Computed values

TaN (space group P-62m), at 8 gigapascals by HSE06 -> calculated energy band gap 0.00 eV; vs measured: TaN (ε, hexagonal, P-62m) at ambient pressure: band gap = 0 eV (a metal, no gap)
wurtzite CdSe, at 0.5 gigapascals by DD-RSH-CAM -> calculated energy band gap 1.73 eV; vs measured: CdSe (P63mc) at ambient pressure: band gap = 1.74 eV (300 K)
BeCd2HgTe4 (space group I-42m) by PBEsol -> calculated energy band gap 0.73 eV
HfTi3Ge2 (space group Fmm2) by HSE06 -> calculated energy band gap 0.00 eV
Al3BP4 (space group P-4m2), at the lattice parameters of Ga3BP4 by HSE06 -> calculated energy band gap 1.68 eV
MgPt6Si (space group P4/mmm) by HSE03+SOC -> calculated energy band gap 0.00 eV
Li2MgGeTe4 (space group I-4), (001)-plane biaxial strain: +1% by HSE06 -> calculated energy band gap 1.89 eV
Zn3Se2Te (space group Pmm2) by GW (G0W0@PBEsol) -> calculated energy band gap 1.88 eV
Ag5Cu3 (space group P4/mmm) by TM -> calculated energy band gap 0.00 eV
Ge6SiC (space group Pm) by HSE06 -> calculated energy band gap 0.00 eV
CrB-type CaSi by HSE06 -> calculated energy band gap 0.00 eV
hexagonal ZnSe, at 4 gigapascals by PBE0 -> calculated energy band gap 3.24 eV; vs measured: ZnSe (wurtzite, P63mc) at ambient pressure: band gap = 2.8 eV
NbWV4 (space group F-43m), on the lattice of MnWV4 by AM05 -> calculated energy band gap 0.00 eV
TaRu5Si4 (space group P4/mmm), at 4 GPa by PBEsol -> calculated energy band gap 0.00 eV
LaTi2NiPd (space group I4mm) by PBEsol -> calculated energy band gap 0.00 eV
SnAs2O6F2 (space group P-3m1) by rVV10 (remark: doubtful: two programs disagree under rVV10) -> calculated energy band gap 1.65 eV